optB88-vdW predicts that Nb2TaTiN4 (space group P4mm, tetragonal) has an average DOS within approximately ±0.4 eV of the Fermi level of 0.450 states/eV per atom.